Simulation summary

## gaseous ZnMe(SH), name: methyl(sulfanyl)zinc
G0W0@ωB97X-D3(BJ)//ωB97X-D3(BJ) results
remark: not checked against measurements
binding energy of occupied level 2 (counted from the highest, with levels of like energy grouped): 10.2 eV
binding energy of occupied level 3 (counted from the highest, with levels of like energy grouped): 11.8 eV
binding energy of occupied level 4 (counted from the highest, with levels of like energy grouped): 13.6 eV
binding energy of occupied level 5 (counted from the highest, with levels of like energy grouped): 14.0 eV
binding energy of occupied level 6 (counted from the highest, with levels of like energy grouped): 14.0 eV
binding energy of occupied level 7 (counted from the highest, with levels of like energy grouped): 17.3 eV

## N2H4 adsorbed on Rh(211) precovered with 1.7 hfac per nm², 1.78 nm² cell, hfac: hexafluoroacetylacetonate
r2SCAN+rVV10//rev-vdW-DF2 results
remark: the same calculation in rev-vdW-DF2 missed its lab check on clean surfaces; the layer rearranges into a higher form than its reference, and a lower one may exist; the layer has a lower arrangement that the search missed; the search may have missed a lower arrangement of the layer; the slab's lower magnetic state isn't used
adsorption energy (negative if bound): -2.64 eV

## α-Al2O3 [R-3c], Ca on Al's site next to Hf on Al's site, charge +2, spin 1, about C1 symmetry, nucleus: Al with 6 O at 1.79 to 2.20 Å, 2.2 Å from the atom with the most spin
r2SCAN on HSE06 geometries results
quadrupole coupling eQVzz/h of ²⁷Al: -6.68 MHz
net spin on the atom (in its Voronoi cell): -0.005 electrons

## interstitial Mo in amorphous Sc2O3, Fermi level at mid-gap
PBEsol on r2SCAN geometries results
remark: not checked against measurements; a learned potential made the glass
most stable charge state: 4 e

## transformation of HF plus AlCl2(AsH2)(H2O) into AsH3 plus AlFCl2(H2O) under aqueous conditions, undissociated molecules at 1 mol/L in pure water, no explicit solvent
r2SCAN-D4/SMD//B3LYP-D4 results
remark: checked against only a few measurements; the continuum hydrates HF too weakly
Gibbs energy of reaction at 25 °C: -135.6 kJ/mol

## HfSiO4 (hafnium(IV) silicate) [I4_1/amd], P_Si–Si_Hf pair, charge 0, spin 1/2, about C1 symmetry, nucleus: Hf with 8 O at 2.11 to 2.26 Å, 6.21 Å from the atom with the most spin
r2SCAN on HSE06 geometries results
net spin on the atom (in its Voronoi cell): 0.001 electrons

## Cl diffusion along the Σ11 (332)[1-10] symmetric tilt grain boundary in fcc Cu
DFT-PBEsol results
remark: the same calculation in r2SCAN missed its lab check
energy of the substitutional Cl above the most stable state of Cl there: 0.00 eV
energy of the pair of substitutional Cl and a vacancy on Cu sites above the most stable state of Cl there: 0.24 eV
energy of the Cl interstitial or interstitialcy above the most stable state of Cl there: 0.64 eV

## splitting of surface-bound N2H4 into 2 surface-bound NH2 fragments on molybdenum(321) with a pre-existing bromine coverage of 6.3 atoms per nm², 1.11 nm² cell
harmonic transition-state theory on r2SCAN+rVV10//rev-vdW-DF2 results
remark: the same calculation in rev-vdW-DF2 missed its lab check on clean surfaces' barriers
log10 of the forward rate constant in s⁻¹ (200 °C): 7.5
log10 of the forward rate constant in s⁻¹ (300 °C): 8.5
log10 of the forward rate constant in s⁻¹ (400 °C): 9.2
log10 of the backward rate constant in s⁻¹ (300 °C, per site at unit coverages): -18.7

## Si(100)-(2×1):H,NH2 (one of each per dimer, NH2 at the same end of every dimer in a row), band of the Si-N stretch of NH2 bonded to Si (3 modes per cell) at the reacting site before the step N-H* + SiMe3(NMe2) → N-SiMe3* + HNMe2, 1.2 nm² cell
rev-vdW-DF2 results
remark: not checked against measurements
infrared intensity (per cell, field normal to the surface): 28 km/mol

## amorphous Ga-Zn oxide (Ga:Zn = 5:1), O atom (bonded to 3 Ga and 1 Zn at 1.88 to 2.07 Å), defect-free, quenched sample 5
r2SCAN with semicore states results
remark: such values missed their lab check; a learned potential made the glass
quadrupole coupling C_Q of ¹⁷O: 2.31 MHz

## ordered Ga0.75Al0.25P [P-43m], C_i, an ordered alloy, with the pure elements as reservoirs
hybrid DFT (HSE06) results
remark: a lower state may be missing; not checked against measurements
formation energy with Fermi level in mid gap: 4.76 eV
most stable charge with Fermi level in mid gap: 0.00 e
formation energy with Fermi level at valence band top (charge +2): 3.80 eV
formation energy with Fermi level at valence band top (charge +1): 3.95 eV
formation energy with Fermi level at valence band top (charge 0): 4.76 eV
formation energy with Fermi level at valence band top (charge -1): 6.18 eV

## a-InGaZnO4 (low density, 4.75 g/cc), In atom (neighbours O at 2.06, 2.16 and 2.18 Å; H at 1.97 Å; nearest metal Zn at 2.80 Å; 1.59 Å from the defect) with the most spin in its sphere at an O vacancy holding one H (charge 0; as H on metal; the missing O was bonded to 2 In and 1 Zn; nearest metals In at 1.6 Å, Zn at 2.4 Å, In at 2.4 Å, Ga at 3.0 Å and In at 3.7 Å)
DFT (r2SCAN) results
remark: not checked against measurements; a learned potential made the glass; it may ionize in a larger cell; this method's Ga and In couplings were 30 to 70% too small in two measured radicals; the isotropic part lacks core polarization; this form is never the stable one in HSE06
isotropic ¹¹⁵In hyperfine coupling: 2798 MHz
principal ¹¹⁵In hyperfine value (smallest in size): 2719 MHz
principal ¹¹⁵In hyperfine value (middle in size): 2728 MHz
principal ¹¹⁵In hyperfine value (largest in size): 2947 MHz

## pyridine adsorbed on α-quartz SiO2(10-10) with 7.6 vicinal silanols per nm², coverage 0.76 per nm², intact
r2SCAN+rVV10 results
net Bader charge on the adsorbate: 0.10 e
vacuum level shift on adsorption: -0.85 eV

## amorphous multicomponent oxide with In, Ga and Zn cations in a mole ratio of 3:1:1, O atom (neighbours In at 2.04 Å (which has 5 O), In at 2.08 Å (5 O), In at 2.11 Å (5 O); 2.85 Å from the defect) at an O vacancy with one H 3.6 Å away (charge -1; as H on metal; the missing O was bonded to 2 In and 1 Zn; the metals nearest to the vacant site are In at 1.6 Å, In at 2.1 Å, In at 2.2 Å, Zn at 2.6 Å and Zn at 3.1 Å)
DFT (r2SCAN) results
remark: not checked against measurements; a learned potential made the glass; it may ionize in a larger cell; metals trap two of the electrons, and in HSE06 such forms are almost never as stable as charge +1; without the cell's charged background, about 0.2 eV higher per unit of positive charge; with the core hole its sign may differ
initial-state O 1s binding-energy shift (relative to its element's mean in the defect-free film): -0.15 eV
initial-state O 1s binding-energy shift (relative to the same atom without the defect): -0.35 eV

## amorphous multicomponent oxide with In, Ga and Zn cations in a mole ratio of 4:1:1, O atom (bonded to 3 In, 1 Ga and 1 Zn at 1.97 to 2.60 Å), defect-free, quenched sample 5
r2SCAN with semicore states results
remark: such values missed their lab check; a learned potential made the glass
quadrupole coupling C_Q of ¹⁷O: 1.84 MHz

## GaSe-type Ga2SSe homobilayer with Se-terminated inner faces, S-terminated outer faces and Ga pairs mid-layer, sliding from the AbbA BccB to the AbbA CaaC stacking, sites lettered from the bottom, anions in capitals
r2SCAN+rVV10 results
remark: not checked against measurements
lattice constant (fixed at the lone layer's): 3.664 Å
magnitude of the electrostatic potential step across a lone GaSe-type Ga2SSe layer on this lattice: 0.216 V
change in the electrostatic potential step (vacuum above minus below): 34.1 mV
switchable 2D polarization (half the magnitude of the change in the vertical dipole per area): 0.151 pC/m
interlayer binding energy: 15.12 meV/Å²
sliding barrier: 12.19 meV per unit cell

## thermal ALD of Mo2N on Mo/N-terminated β-Mo2N(001) from MoH2Cp2, then NH3, then H2, doses: 10 Pa for 2 s then 100 Pa for 10 s then 100 Pa for 10 s, with 5 s purges
a mean-field microkinetic model on r2SCAN+rVV10//rev-vdW-DF2 (worse than guessing on published processes) results
remark: this model missed its lab check; the model lacks some of a nitride's states, so a lack of growth may be false; the precursor already loosens a ligand as it lands; the model has no sink for the precursor's carbon, so any that stays limits growth; saturation is unsure, as dense layers rebuild the surface; self-limited growth, off the film's composition, with solid C favoured
net Mo growth per cycle (400 °C): 0.67 atoms/nm²
net N growth per cycle (400 °C): 0.67 atoms/nm²

## ferroelectric orthorhombic hafnium(IV) oxide, N_O–Si_Hf pair, charge +3, at a 3-fold site of O, C1 symmetry, local vibrational mode: the 2nd highest of 2
DFT (r2SCAN) results
remark: its lab check passed, but had no case like this
isotope shift of the harmonic wavenumber (³⁰Si in place of ²⁸Si at the defect's Si): -8.8 cm-1
isotope shift of the harmonic wavenumber (¹⁸O in place of ¹⁶O at an O 1.69 Å from the defect's Si): -16.9 cm-1

## an extra Zn atom in amorphous Zr41Si11N48, relaxed from the largest voids, mean over sites
RPBE on r2SCAN geometries results
remark: the same calculation in r2SCAN missed its lab check; a learned potential made the glass; the glass settled further at some sites; single hops understate the barrier to diffusion
barrier of the easiest single hop: 0.81 eV
solution energy at the easiest hop's saddle (against bulk Zn): 1.58 eV

## single Zn adatom at a close-packed step of Ag(100)
transition-state theory on PBEsol with r2SCAN+rVV10's prefactor results
remark: the same calculation in r2SCAN+rVV10 missed its lab check on barriers
rate per path of hopping along the step's foot (25 °C): 3.9e+06 s⁻¹
rate per path of hopping along the step's foot (100 °C): 6.3e+07 s⁻¹
rate per path of hopping along the step's foot (250 °C): 1.5e+09 s⁻¹
rate per path of hopping along the step's foot (400 °C): 8.4e+09 s⁻¹

## reaction Ir(CH2CHCH2)(CH2CCH2)* → Ir(CH2CHCH2)* + CH2CCH2* on Si-terminated IrSi(011) (axes b < a < c) precovered with 15.3 Si per nm², 1.57 nm² cell
harmonic transition-state theory on RPBE//rev-vdW-DF2 results
remark: the surface itself rearranges; an adsorbed state may be short-lived; the saddle has no imaginary mode on a rigid slab; the layer is metastable; the saddle is mainly another motion than the bond's breaking
log10 of the backward rate constant in s⁻¹ (300 °C, per site at unit coverages): -6.0

## cubic Sc2O3 [Ia-3], Mg on Sc's site next to a vacancy of O, in its lowest form at each charge
hybrid DFT (HSE06) results
remark: the supercell may bias an open shell's anisotropy; its two charges lie on unlike sites or axes; not checked against measurements
transition level above the valence band top at a hydrostatic volume change of -1.5% (+1/0): 3.899 eV
transition level above the valence band top at a hydrostatic volume change of +1.5% (+1/0): 3.939 eV
transition level above the valence band top at -2% biaxial strain in the (001) plane in the most favourable orientation (+1/0): 3.826 eV
transition level above the valence band top at +2% biaxial strain in the (001) plane in the most favourable orientation (+1/0): 3.866 eV
transition level above the valence band top at -1% strain under uniaxial stress along [110] in the most favourable orientation (+1/0): 3.916 eV
transition level above the valence band top at +1% strain under uniaxial stress along [110] in the most favourable orientation (+1/0): 3.921 eV

## an SnS-type monolayer of SnGeS2 (Ge and S above, Sn and S below), relaxed from a polar start
DFT (r2SCAN) results
remark: not checked against measurements
lattice constant along the armchair axis: 4.660 Å
lattice constant along the zigzag axis: 3.716 Å
thickness between its outer atomic planes: 2.77 Å
polar displacement of the metals along the armchair axis: 0.655 Å
in-plane 2D polarization: 482 pC/m
electrostatic potential step (vacuum above minus below): -0.446 V

## Gd-substituted polar orthorhombic Hf0.5Zr0.5O2 with Gd on 6.25% of cation sites and 1.56% of the O sites vacant to compensate it, (001) film at +2% biaxial strain, one quasi-random Hf15Zr15Gd2O63 cell, uniform polarization reversal through the tetragonal structure
r2SCAN+rVV10 results
remark: the tetragonal structure is no minimum here, so the path may pass by others
mean travel of the anions relative to the cations: 0.491 Å
effective charge of an anion over its travel: -1.87 e